## MgHfPt2Sb2 (I-42d)
PET-OMAD-S (machine-learned potential) results
volume: 21.0 Å³/atom

## YSc6GaN8 (Pmm2), arsenic substituting for nitrogen (site 4 of 8), 1 out of 16
DD-r2SCANH results
computed widest gap near the Fermi level: 0.685 eV
computed gap between filled and empty levels: 0.685 eV

## TlInCdGeSe4 (I222)
r2SCAN results
hole mass (harmonic mean over directions): 0.572 m_e

## LiAgIn4Se6I2 (P1)
PBEsol+D3(BJ) results
computed band gap: 0.74 eV

## ZrTiGe2O8 (P2), palladium substituting for germanium (site 1 of 2), 1 out of 4
HSE06 results
computed widest gap near the Fermi level: 3.409 eV
computed gap between filled and empty levels: 3.409 eV

## MgHfCu4 (F-43m), cobalt substituting for copper, 1 out of 16
HSE12s results
density of states within about 0.4 eV of the Fermi level: 0.397 states/eV per atom

## Hf4IrAuSi4 (P4/m)
MACE-MPA-0 (machine-learned potential) results
bulk modulus: 157 GPa

## Al8Si (I4/mmm), cadmium substituting for aluminum (next to 10 Al and 2 Si), 1 out of 64
HSE06 results
substitution energy: 0.71 eV